{"formula": "single Ti adatom on 3% biaxially tensile-strained Co(0001)", "xc": "RPBE", "nearest-neighbor Co distance at the saddle point of the minimum-barrier hop [angstrom]": 2.30, "perpendicular height at the transition state for the most favourable hop, referenced to the clean surface's highest atom [angstrom]": 1.74, "q_Bader(TS), lowest-barrier hop [e]": 0.91, "adatom spin moment magnitude (Hirshfeld) at the lowest-barrier hopping saddle point [Bohr magnetons]": 1.30}